Simulation summary

Task: estimate the r²SCAN+rVV10 result for an interstitial S atom in Nb$_2$Te$_3$ (space group C2/m, monoclinic) (remark: for that concentration alone).
Answer: binding energy for single-S insertion -0.47 eV

Task: estimate the DFT (r2SCAN) result for an interstitial S atom in Sn$_6$PbLa$_3$ (space group Cmmm, orthorhombic) (remark: with the framework broken).
Answer: binding energy for single-S insertion 0.57 eV

Q: What does DFT (r2SCAN) give for an interstitial S atom in Zr$_2$Hf$_3$N$_4$ (space group C2/m, monoclinic)?
A: The binding energy for single-S insertion is 1.57 eV, the ΔV$_{rel}$(S_i) is 12.3 Å^3 and the change in the cell's net magnetic moment due to a single sulfur interstitial is 0.00 μ_B.

Q: What does DFT (r2SCAN) give for an interstitial S atom in GaTi$_3$C (space group Cmcm, orthorhombic) (remark: with one C atom pushed out of its site, with the framework broken)?
A: The binding energy for single-S insertion is -0.50 eV.

Task: estimate the DFT (r2SCAN) result for an interstitial S atom in VTi$_5$C$_6$ (space group C2/m, monoclinic) (remark: with one C atom pushed out of its site, with the framework broken).
Answer: binding energy for single-S insertion -2.67 eV

Task: estimate the DFT (r2SCAN) result for interstitial S in Ag4Zn3Al2 (space group P-1) (remark: with the framework broken).
Answer: binding energy for single-S insertion -1.10 eV

Q: What does DFT (r2SCAN) give for an interstitial S atom in GaFe (space group R-3m, rhombohedral)?
A: The binding energy for single-S insertion is -2.12 eV, the ΔV$_{rel}$(S_i) is 23.7 Å^3 and the change in the cell's net magnetic moment due to a single sulfur interstitial is 0.16 μ_B.

Q: What does DFT (r2SCAN) give for an interstitial S atom in AlTa$_4$C$_3$ MAX phase?
A: The binding energy for single-S insertion is -0.71 eV, the ΔV$_{rel}$(S_i) is 14.1 Å^3 and the change in the cell's net magnetic moment due to a single sulfur interstitial is 0.00 μ_B.

Q: What does DFT (r2SCAN) give for an interstitial S atom in LuAM (LuAM)?
A: The binding energy for single-S insertion is -2.34 eV, the ΔV$_{rel}$(S_i) is 10.0 Å^3 and the change in the cell's net magnetic moment due to a single sulfur interstitial is 0.00 μ_B.